Calculated properties

- LaBrI2 (space group Cmcm), -3% biaxial strain in the (010) plane: LDA calculated smallest direct gap 2.083 eV
- ScAuO2 (space group R-3m): PBEsol calculated smallest direct gap 1.793 eV